Task: estimate the r²SCAN result for NaCaTi2VSiO10 (space group P2_1).
Answer: volume 11.9 Å³ per atom